atomic H adsorbed on Ru(10-15) precovered with 1.8 (Cp) per nm², 1.69 nm² cell / rev-vdW-DF2 (remark: this method missed its lab check on clean surfaces) / ΔEf (vs. H2(g)) -0.64 eV
beta-gallium oxide [#12], Be atom occupying a Ga lattice site adjacent to a C atom occupying an O lattice site, charge +1, at a 4-fold site of Ga, 4-fold site of Ga and a 3-fold site of O, C1 symmetry / PBEsol at r2SCAN's lattice / length of the defect's C-O bond 1.272 Å / ⟨d(Be–O)⟩ over 2 O neighbors of the defect Be 1.537 Å
Br/ZrN(100) with 9.5 Br atoms nm⁻² adsorbed on the originally clean surface, in-plane supercell area: 0.84 nm2 / r2SCAN+rVV10 / average Bader charge on added Br atoms coordinated to 2 Zr -0.54 e / ⟨d(Br–Zr)⟩ for added Br bonded to 2 Zr 2.698 Å
amorphous indium gallium zinc oxide with an atomic ratio of In:Ga:Zn = 3:1:2, Ga atom (bonded to 4 O; 3.43 Å from the defect) at interstitial H (charge +1; as a hydroxyl; nearest metals Zn at 2.3 Å, Zn at 2.5 Å, Zn at 2.8 Å, Ga at 3.1 Å and Zn at 3.1 Å) / r2SCAN meta-GGA (remark: such values missed their lab check; a learned potential made the glass) / nuclear quadrupole coupling constant C_Q of ⁷¹Ga 13.2 MHz / asymmetry ηQ of the quadrupole coupling tensor 0.51
the gas-phase protolysis SnCl4 + HN(CH3)2 → Sn(N(CH3)2)Cl3 + HCl / ωB97X-D3(BJ) / bond length r(Sn–Cl) (reactant 1, reacting bond) 2.28 Å / Sn–Cl Mayer bond order in the first reactant (reacting bond) 1.04 / Hirshfeld stockholder charge of the first reactant's tin atom 0.56 e / length of the hydrogen–nitrogen bond that reacts in the second reactant 1.01 Å / Mayer bond order of the second reactant's reacting hydrogen–nitrogen bond 0.98
reaction Al(dmap)Cl2* → Al(dmap)Cl* + Cl* on Al-terminated NiAl(100), dmap: 1-dimethylamino-2-propoxide / optB88-vdW//rev-vdW-DF2 (remark: this method puts whole depositions too far uphill) / reaction energy for separately adsorbed reactants and products -0.15 eV
antiparallel bilayer of CdI2-type PbCl2 in AbC CbA stacking, stacking listed bottom to top, anions in uppercase / r2SCAN+rVV10 (remark: not checked against measurements) / relative stacking energy (AbC AcB set to zero) 93.48 meV per unit cell / vertical separation between the closest atomic planes of neighboring layers 3.690 Å
bare Pd(111) following fluorine adsorption, 1.3 × 10¹⁴ cm⁻² F added, reaction 1/2 F2(g) → F(surface), in-plane supercell area: 0.79 nm2 / RPBE//r2SCAN+rVV10 (remark: r2SCAN+rVV10 missed its lab check; its electronic state is in doubt; r2SCAN+rVV10's magnetism here may be an artefact) / mean energy change of the reaction on going from zero to this coverage -1.76 eV
solid Mn(C10H27Si3)(C9H21Si2) (C10H27Si3 has SMILES C[Si](C)(C)[C-]([Si](C)(C)C)[Si](C)(C)C, C9H21Si2 has SMILES C[Si](C)(C)C=C[CH-][Si](C)(C)C), crystalline molecular solid, P-1 symmetry, primitive-cell Z = 2 / PBE0-D4//rev-vdW-DF2 (remark: the same calculation in rev-vdW-DF2 missed its lab check on differences between like compounds) / E_sub (no ZPE or thermal corrections) 120.0 kJ/mol / heat of sublimation at 298 K 117.0 kJ/mol / dispersion component (D4) of the static energy of sublimation 145.2 kJ/mol
amorphous indium gallium oxide with an atomic In:Ga ratio of 1:1, O atom (bonded to 3 In; 3.56 Å from the defect) at interstitial H (charge -1; as a hydroxyl; nearest metals Ga at 2.3 Å, In at 2.6 Å, In at 2.7 Å, Ga at 2.7 Å and Ga at 2.7 Å) / r2SCAN meta-GGA (remark: not checked against measurements; a learned potential made the glass; metals trap two of the electrons, and in HSE06 such forms are almost never as stable as charge +1; includes a lasting rearrangement of the glass; without the cell's charged background, about 0.2 eV higher per unit of positive charge; with the core hole its sign may differ) / initial-state O 1s core-level binding energy shift relative to the O average in the defect-free film -0.24 eV / change in the atom's initial-state O 1s binding energy on introducing the defect 0.18 eV
polar orthorhombic (Pca21) ZrO2 with Sr on 6.25% of the cation sites and W on 6.25% of the cation sites, stress-free, one Zr28Sr2W2O64 SQS, homogeneous ferroelectric reversal along the tetragonal-mediated path / r2SCAN+rVV10 / mean anion travel with respect to the cation sublattice 0.548 Å / average dynamical charge per anion along the switching path -1.98 e
Pt(MeCp)Me3 adsorbed on fluorinated bixbyite Y2O3(111), with 3.1 bridging F per nm², non-dissociative adsorption, θ = 0.52 nm⁻² / ωB97M-V//r2SCAN+rVV10 (remark: not checked against measurements) / adsorption energy E_ads (negative = exothermic) -1.22 eV
reaction SiH2I2* → SiH2I* + I* on Ru/Si-terminated CsCl-type RuSi(110) precovered with 7.2 Cl per nm², periodic surface cell of 0.97 square nanometres / harmonic transition-state theory on rev-vdW-DF2 (remark: this method missed its lab check on clean surfaces' barriers; the layer rearranges into a higher form than its reference, and a lower one may exist; an adsorbed state may be short-lived; the surface itself rearranges; only an estimate, as no saddle converged) / 200 °C forward rate constant, log10(k/s⁻¹) 9.7 / 300 °C forward rate constant, log10(k/s⁻¹) 10.1 / 400 °C forward rate constant, log10(k/s⁻¹) 10.4
bare GaN(10-10) surface, band of the antisymmetric Ga-N stretch of N bonded to three Ga and Mo (the highest in wavenumber of 3 such; one mode per cell) at the reacting site after the step MoO2Cl2 → MoO2Cl* + Cl*, slab model with a cell area of 1.0 nm² / DFT (PBEsol) (remark: not checked against measurements; the product may have lower forms) / surface-normal component of the infrared intensity per cell 0.2 km/mol
wurtzite AlN with Zn on 16.7% of the cation sites and Si on 16.7% of the cation sites, (0001) film at -2% biaxial strain, one quasi-random Al32Zn8Si8N48 cell, uniform polarization reversal through the layered hexagonal structure / DFT-LDA (remark: the same calculation in r2SCAN+rVV10 missed its lab check; real films switch at far lower fields) / forward intrinsic coercive field (maximum-slope estimate from the switching path) 51.9 MV/cm / backward intrinsic coercive field (maximum-slope estimate from the switching path) 53.6 MV/cm
α-cristobalite SiO2(101) with a single-silanol density of 4.9 nm⁻², reaction Y-O-H* + InMe3 → Y-O-InMe2* + CH4 (next cycle's ligand exchange; following O-H* + YCp3 → O-Y(C5H5)2* + CpH and then O-Y(C5H5)2* + H2O → O-Y(C5H5)(OH)* + CpH and then O-Y(C5H5)(OH)* + H2O → O-Y(OH)2* + CpH; the grafted Y is bonded to three O and one OH of the surface), computational cell spanning 1.63 nm^2 / r2SCAN+rVV10 (remark: a surface group had already gained or lost an atom, unlike in the equation; the reference surface relaxed to a lower form; the starting fragment isn't quite the equation's) / highest occupied orbital energy E_HOMO of the reacted slab (vacuum level at zero, any gaseous product desorbed) -5.85 eV / slab LUMO energy relative to vacuum after the reaction step (any gaseous product removed) -1.74 eV / Δμ⊥ per cell after the step vs. the surface before it (positive outward, any gas product removed) -0.24 e Å
CH3CH2OH(ads) → CH2CH2OH(ads) + H(ads) on acetylacetonate-covered Ir(111) (3.1 ligands/nm²), 1.61 nm² cell, acac: acetylacetonate / rev-vdW-DF2 (remark: the layer has a lower arrangement that the search missed; the layer rearranges into a higher form than its reference, and a lower one may exist; the search may have missed a lower arrangement of the layer) / C-H separation at the saddle point for the dissociating bond 1.41 Å / magnitude of the imaginary frequency at the transition state in the rigid-slab approximation 830 cm⁻¹ / net atomic Bader charges summed over the adsorbate in the transition state 0.10 e / ZPE(TS) − ZPE(reactant state) -0.14 eV
4H-silicon carbide, Mg atom occupying a Si lattice site adjacent to a P atom occupying a C lattice site, on the quasi-cubic site of C and the quasi-cubic site of Si, net spin 1 μB at charge 0 and 0 μB at charge -1 / DD-r2SCAN (remark: such barriers missed their lab check, and real ones can be far lower) / classical barrier for electron capture at charge state 0 (configuration-coordinate diagram) 2.31 eV / Marcus barrier for hole capture in charge state -1 0.23 eV
pristine Mo(110), band of the symmetric Mo-O stretch of O bonded to three Mo (one mode per cell) at the reacting site after the step OH* → O* + H* (earlier: OH is adsorbed alone), slab model with a cell area of 1.1 nm² / DFT (PBEsol) (remark: the product may have lower forms) / mean bond length ⟨r⟩ of the stretching bonds 2.043 Å
B1-phase Al0.75Sc0.25N with Ca occupying 4.17% and Si occupying 4.17% of cation sites, relaxed lattice parameters and positions (zero stress), one Al32Sc12Si2Ca2N48 SQS, no configurational averaging / r2SCAN+rVV10 / average Bader charge of Al 2.52 e / average Bader charge of Sc 1.89 e / average Bader charge of Ca 1.36 e / average Bader charge of Si 3.08 e / average Bader charge of N -2.34 e
clean Cu(111) surface after addition of 4.6 F/nm², recoil ejection of Cu from the surface, surface-normal outward recoil, Er = 5.57 eV, Cu with 9 Cu-Cu / 1 Cu-F bonds to the surface, 1.45 Å below the topmost atom, lateral cell 0.66 nm², 0 K, one trajectory / r2SCAN molecular dynamics (remark: may be off, as the trajectory didn't conserve energy well) / height of the Cu atom above its initial position at 14.14 fs 0.57 Å / height of the Cu atom above its initial position at 26.02 fs 1.01 Å / height of the Cu atom above its initial position at 41.41 fs 1.54 Å / height of the Cu atom above its initial position at 58.52 fs 2.06 Å / height of the Cu atom above its initial position at 77.91 fs 2.57 Å / height of the Cu atom above its initial position at 100.79 fs 3.05 Å
amorphous indium zinc oxide with an atomic In:Zn ratio of 1:3, Zn atom (bonded to 5 O; 3.17 Å from the defect) at an O vacancy holding one H (charge +1; as H on metal; the missing O was bonded to 1 In and 3 Zn; nearest metals Zn at 1.7 Å, Zn at 2.2 Å, In at 2.2 Å, Zn at 2.5 Å and Zn at 3.2 Å) / LAK on r2SCAN geometries (remark: such values missed their lab check; a learned potential made the glass) / ⁶⁷Zn NQCC (C_Q) 17.2 MHz
hydroxylated monoclinic ZrO2(001), with 7.5 bridging OH per nm², band of the antisymmetric deformation of CH3 bonded to Si (6 modes per cell) at the reacting site after the step O-H* + SiMe3(NMe2) → O-SiMe3* + HNMe2, 1.1 nm² cell / r2SCAN+rVV10 (remark: not checked against measurements; the product may have lower forms) / surface-normal component of the infrared intensity per cell 7.7 km/mol
amorphous-phase InGaZnO4, O atom (bonded to 1 In and 2 Zn; 3.32 Å from the defect) at an O vacancy (charge +2; the missing O was bonded to 4 Zn; nearest metals Zn at 2.3 Å, Zn at 2.4 Å, Zn at 2.4 Å, Zn at 3.3 Å and Zn at 3.4 Å) / r2SCAN meta-GGA (remark: not checked against measurements; a learned potential made the glass; without the cell's charged background, about 0.2 eV higher per unit of positive charge; with the core hole its sign may differ) / initial-state O 1s core-level binding energy shift relative to the O average in the defect-free film -0.37 eV / change in the atom's initial-state O 1s binding energy on introducing the defect 0.16 eV
bare rutile GeO2(110), ordered monolayer of the amine C4H11N (R-NH2 → RNH2*, R = butyl), 4.2 molecules per nm², 3 per cell / rev-vdW-DF2 (remark: this kind of calculation missed its lab check; sensitive to the slab's thickness; such changes were mostly too negative; not every molecule is bonded to the surface) / work function change upon coating (vacuum level shift, no band bending) -2.89 eV
Ta(110) bearing 3.3 terrace F per nm², etch step *TaF + *F → TaF2(g) (the Ta is an adatom, and takes F from the terrace), in-plane supercell area: 1.23 nm2 / r2SCAN+rVV10 / zero-point correction to the activation barrier -0.02 eV
a single Co adatom on V(110) / DFT (PBEsol) (remark: the same calculation in r2SCAN+rVV10 missed its lab check on metal adatoms; functionals disagree on its spin) / E_ads (vs. isolated atom, negative = bound) -5.520 eV
clean GaP(001)-2×4 with mixed dimers, neutral Si atom on Ga's site, 2.36 nm² cell / HSE06-D3(BJ)//r2SCAN+rVV10 (remark: r2SCAN+rVV10 missed its lab check; the reference's carrier lies at the surface, so it depends on that one's depth) / total-energy difference E_surface layer − E_6th layer -0.44 eV / segregation energy from the sixth atomic layer to the second atomic layer (a fourfold site next to one cation) (negative if favourable) -0.53 eV / segregation energy from the sixth atomic layer to the second atomic layer (a fourfold site next to two cations) (negative if favourable) -0.56 eV / segregation energy from the sixth atomic layer to the second atomic layer (a threefold site next to one cation) (negative if favourable) -0.39 eV / energy of the atom in the fourth layer relative to the sixth layer -0.41 eV
α-alumina [#167], N atom occupying an O lattice site adjacent to a Zr atom occupying an Al lattice site, charge -1, spin 1/2, about C1 symmetry, nucleus: Zr with 1 N at 2.06 Å and 5 O at 2.07 to 2.22 Å, part of the defect and with the most spin / r2SCAN on HSE06 geometries (remark: hardly checked against measurements for such a metal; the orbital term is left out, and may be large; the isotropic part lacks core polarization; in a test radical the isotropic part was over 25% off the all-electron value) / Zr-91 spin-dipolar hyperfine constant A_dip (A∥ = A_iso + 2A_dip) 24.4 MHz
gas-phase proton-transfer reaction WH2Br3 + H2 → WH3Br2 + HBr / transition-state theory with Eckart tunneling on PW6B95-D3(BJ)//ωB97X-D3(BJ) (remark: the same calculation in ωB97M-V missed its lab check on rates; strong spin-orbit coupling is left out) / log10 rate constant (cm3 molecule-1 s-1, 100 °C, high-P limit) -27.3 / log10 rate constant (cm3 molecule-1 s-1, 200 °C, high-P limit) -24.1 / log10 rate constant (cm3 molecule-1 s-1, 300 °C, high-P limit) -22.0 / log10 rate constant (cm3 molecule-1 s-1, 400 °C, high-P limit) -20.5
adsorbed 4-atom Al cluster on hydroxylated monoclinic-phase HfO2(-111) carrying 2.3 terminal and 2.3 bridging OH per nm², putative global minimum, unreacted with the surface / DFT (PBEsol) (remark: the same calculation in r2SCAN+rVV10 missed its lab check; rests on an intact structure that is metastable against reacting with the surface) / detachment energy of one atom to an isolated adatom 0.91 eV / dissociation energy into adsorbed 2-atom and 2-atom clusters 1.38 eV
gaseous ScF, name: scandium monofluoride / binary-encounter-Bethe (BEB) theory on G0W0 levels//ωB97X-D3(BJ) (remark: not checked against measurements; spin-contaminated) / 50 eV total electron ionisation (EI) cross-section 5.83 Å² / 70 eV total electron ionisation (EI) cross-section 5.99 Å² / 100 eV total electron ionisation (EI) cross-section 5.80 Å² / 200 eV total electron ionisation (EI) cross-section 4.69 Å² / 500 eV total electron ionisation (EI) cross-section 2.85 Å² / 1000 eV total electron ionisation (EI) cross-section 1.76 Å²